Simulation summary

formula & symmetry & functional & computed band gap [eV] \\
\hline
C14H12F4Br2N2 & #14 & GW (G₀W₀@r²SCAN) & 6.1 \\